Computed values

* Hf3AlC [Cmcm]: hybrid DFT (HSE06) density of states N(E) averaged over approximately E_F ± 0.2 eV 0.396 states/eV per atom